DFT results

diamond-cubic Ge in Fd-3m by DFT-LDA (remark: without LO-TO splitting) -> highest zone-center phonon frequency 293 cm-1; vs experimental value: highest zone-centre phonon 301 cm⁻¹ (diamond type, Raman scattering)